Simulation summary

alpha-tricadmium diarsenide [I41/acd, no. 142] / revPBE / a 13.014 angstrom / cell parameter along the c axis 26.195 angstrom [measured: a = 12.67, c = 25.48 Å (α, body-centered tetragonal, single crystal, X-ray Weissenberg photographs)]